Simulation summary

| crystal | space group | theory | result |
|---|---|---|---|
| hexagonal Ti2AgC (titanium silver carbide) | P63/mmc | r²SCAN | ħω_p 3.01 eV; rms electron group velocity at E_F 2.81 ×10⁵ m/s; ρλ 17.0 ×10⁻¹⁶ Ω m²; minimum plasma energy ħω_p 2.51 eV; maximum Drude plasma frequency 3.22 eV; best-axis ρλ 14.8 ×10⁻¹⁶ Ω m² |
| orthorhombic Y4BiS2 (yttrium bismuth sulfide) | Cmcm | r²SCAN+rVV10 | ħω_p 2.16 eV; rms electron group velocity at E_F 3.84 ×10⁵ m/s; ρλ 42.3 ×10⁻¹⁶ Ω m²; minimum plasma energy ħω_p 1.75 eV; maximum Drude plasma frequency 2.59 eV; best-axis ρλ 32.7 ×10⁻¹⁶ Ω m² |
| tetragonal Pd7CuP2 (palladium copper phosphide) | I4/mmm | r²SCAN | ħω_p 4.50 eV; rms electron group velocity at E_F 5.10 ×10⁵ m/s; ρλ 13.9 ×10⁻¹⁶ Ω m²; minimum plasma energy ħω_p 4.33 eV; maximum Drude plasma frequency 4.84 eV; best-axis ρλ 12.8 ×10⁻¹⁶ Ω m² |
| tetragonal intermetallic PdInGa4 | I4/mcm | r²SCAN | ħω_p 4.91 eV; rms electron group velocity at E_F 8.57 ×10⁵ m/s; ρλ 18.5 ×10⁻¹⁶ Ω m²; minimum plasma energy ħω_p 4.10 eV; maximum Drude plasma frequency 6.23 eV; best-axis ρλ 12.5 ×10⁻¹⁶ Ω m² |
| orthorhombic intermetallic Ag2Au3Zn2 | Immm | r²SCAN | ħω_p 7.14 eV; rms electron group velocity at E_F 11.0 ×10⁵ m/s; ρλ 11.2 ×10⁻¹⁶ Ω m²; minimum plasma energy ħω_p 6.21 eV; maximum Drude plasma frequency 7.80 eV; best-axis ρλ 9.54 ×10⁻¹⁶ Ω m² |
| monoclinic Sc3Ni3Si (scandium nickel silicide) | C2/m | r²SCAN | ħω_p 2.95 eV; rms electron group velocity at E_F 2.77 ×10⁵ m/s; ρλ 16.8 ×10⁻¹⁶ Ω m²; minimum plasma energy ħω_p 1.78 eV; maximum Drude plasma frequency 4.14 eV; best-axis ρλ 8.64 ×10⁻¹⁶ Ω m² |
| CuCrVS4 | Imma | r²SCAN | ħω_p 1.64 eV; rms electron group velocity at E_F 2.32 ×10⁵ m/s; ρλ 45.1 ×10⁻¹⁶ Ω m²; minimum plasma energy ħω_p 1.32 eV; maximum Drude plasma frequency 1.87 eV; best-axis ρλ 34.9 ×10⁻¹⁶ Ω m² |
| orthorhombic intermetallic TaRhPt2 | Amm2 | r²SCAN | ħω_p 1.96 eV; rms electron group velocity at E_F 2.68 ×10⁵ m/s; ρλ 42.5 ×10⁻¹⁶ Ω m²; minimum plasma energy ħω_p 1.80 eV; maximum Drude plasma frequency 2.07 eV; best-axis ρλ 41.1 ×10⁻¹⁶ Ω m² |
| monoclinic intermetallic Ag3In2Ga2 | C2/m | r²SCAN | ħω_p 6.09 eV; rms electron group velocity at E_F 9.98 ×10⁵ m/s; ρλ 14.1 ×10⁻¹⁶ Ω m²; minimum plasma energy ħω_p 5.46 eV; maximum Drude plasma frequency 7.03 eV; best-axis ρλ 11.2 ×10⁻¹⁶ Ω m² |
| tetragonal MgPd5P (magnesium palladium phosphide) | P4/mmm | r²SCAN | ħω_p 4.23 eV; rms electron group velocity at E_F 6.41 ×10⁵ m/s; ρλ 18.4 ×10⁻¹⁶ Ω m²; minimum plasma energy ħω_p 3.89 eV; maximum Drude plasma frequency 4.85 eV; best-axis ρλ 13.7 ×10⁻¹⁶ Ω m² |
| La4Ag3Au | Pmm2 | r²SCAN | ħω_p 3.15 eV; rms electron group velocity at E_F 4.00 ×10⁵ m/s; ρλ 20.9 ×10⁻¹⁶ Ω m²; minimum plasma energy ħω_p 3.05 eV; maximum Drude plasma frequency 3.30 eV; best-axis ρλ 19.2 ×10⁻¹⁶ Ω m² |
| orthorhombic intermetallic V5Rh6Zn | Immm | r²SCAN | ħω_p 2.75 eV; rms electron group velocity at E_F 2.70 ×10⁵ m/s; ρλ 19.2 ×10⁻¹⁶ Ω m²; minimum plasma energy ħω_p 1.95 eV; maximum Drude plasma frequency 3.25 eV; best-axis ρλ 13.0 ×10⁻¹⁶ Ω m² |
| Fe6CoRh | Cmmm | r²SCAN | ħω_p 5.38 eV; rms electron group velocity at E_F 6.51 ×10⁵ m/s; ρλ 12.8 ×10⁻¹⁶ Ω m²; minimum plasma energy ħω_p 5.11 eV; maximum Drude plasma frequency 5.63 eV; best-axis ρλ 11.5 ×10⁻¹⁶ Ω m² |
| tetragonal intermetallic LiYPb2 | P4/mmm | r²SCAN | ħω_p 5.27 eV; rms electron group velocity at E_F 8.34 ×10⁵ m/s; ρλ 15.9 ×10⁻¹⁶ Ω m²; minimum plasma energy ħω_p 4.57 eV; maximum Drude plasma frequency 5.58 eV; best-axis ρλ 15.1 ×10⁻¹⁶ Ω m² |
| orthorhombic NbSi (niobium silicide) | P212121 | r²SCAN | ħω_p 2.17 eV; rms electron group velocity at E_F 2.79 ×10⁵ m/s; ρλ 30.5 ×10⁻¹⁶ Ω m²; minimum plasma energy ħω_p 1.76 eV; maximum Drude plasma frequency 2.45 eV; best-axis ρλ 25.3 ×10⁻¹⁶ Ω m² |
| cubic Zr4Ru7As6 (zirconium ruthenium arsenide) | Im-3m | r²SCAN | ħω_p 1.94 eV; rms electron group velocity at E_F 2.08 ×10⁵ m/s; ρλ 34.2 ×10⁻¹⁶ Ω m² |
| rhombohedral Y2Rh3Si (yttrium rhodium silicide) | R-3m | r²SCAN | ħω_p 4.48 eV; rms electron group velocity at E_F 5.18 ×10⁵ m/s; ρλ 13.4 ×10⁻¹⁶ Ω m²; minimum plasma energy ħω_p 3.56 eV; maximum Drude plasma frequency 5.89 eV; best-axis ρλ 8.16 ×10⁻¹⁶ Ω m² |
| monoclinic Rb2CePu2S6 (rubidium cerium plutonium sulfide) | C2/m | r²SCAN+rVV10 | ħω_p 0.16 eV; rms electron group velocity at E_F 0.16 ×10⁵ m/s; ρλ 364 ×10⁻¹⁶ Ω m²; minimum plasma energy ħω_p 0.02 eV; maximum Drude plasma frequency 0.21 eV; best-axis ρλ 218 ×10⁻¹⁶ Ω m² |
| tetragonal intermetallic Sc2TaFe | P4mm | r²SCAN | ħω_p 2.93 eV; rms electron group velocity at E_F 2.42 ×10⁵ m/s; ρλ 15.3 ×10⁻¹⁶ Ω m²; minimum plasma energy ħω_p 2.17 eV; maximum Drude plasma frequency 3.24 eV; best-axis ρλ 12.8 ×10⁻¹⁶ Ω m² |
| B82 Ni2In | - | r²SCAN | ħω_p 4.23 eV; rms electron group velocity at E_F 4.54 ×10⁵ m/s; ρλ 12.9 ×10⁻¹⁶ Ω m²; minimum plasma energy ħω_p 3.00 eV; maximum Drude plasma frequency 4.72 eV; best-axis ρλ 10.5 ×10⁻¹⁶ Ω m² |
| orthorhombic Ba4AsOTe | Cmcm | r²SCAN+rVV10 | ħω_p 2.01 eV; rms electron group velocity at E_F 2.99 ×10⁵ m/s; ρλ 39.2 ×10⁻¹⁶ Ω m²; minimum plasma energy ħω_p 1.42 eV; maximum Drude plasma frequency 2.49 eV; best-axis ρλ 27.1 ×10⁻¹⁶ Ω m² |
| orthorhombic LiAg2F4 (lithium silver fluoride) | Fddd | r²SCAN | ħω_p 0.80 eV; rms electron group velocity at E_F 1.23 ×10⁵ m/s; ρλ 105 ×10⁻¹⁶ Ω m²; minimum plasma energy ħω_p 0.26 eV; maximum Drude plasma frequency 1.18 eV; best-axis ρλ 51.8 ×10⁻¹⁶ Ω m² |
| Ba8Pd3Au2 | Cmmm | r²SCAN | ħω_p 2.26 eV; rms electron group velocity at E_F 3.31 ×10⁵ m/s; ρλ 35.2 ×10⁻¹⁶ Ω m²; minimum plasma energy ħω_p 2.13 eV; maximum Drude plasma frequency 2.33 eV; best-axis ρλ 33.4 ×10⁻¹⁶ Ω m² |
| tetragonal intermetallic Au5Zn4In | P4/mmm | r²SCAN | ħω_p 7.97 eV; rms electron group velocity at E_F 13.1 ×10⁵ m/s; ρλ 10.5 ×10⁻¹⁶ Ω m²; minimum plasma energy ħω_p 7.40 eV; maximum Drude plasma frequency 8.24 eV; best-axis ρλ 10.0 ×10⁻¹⁶ Ω m² |